Simulation summary

[SCAN0] Ca2ZnNSb [P2_1/m]: theoretical smallest direct gap = 2.236 eV
[MACE-MPA-0 (machine-learned potential)] HfPd8 [I4/mmm]: elastic constant C44 = 79.37 GPa, Poisson's ratio (Hill average) = 0.344, longitudinal speed of sound in a polycrystal = 4.389 km/s, transverse speed of sound in a polycrystal = 2.141 km/s, elastic Debye temperature = 284.8 K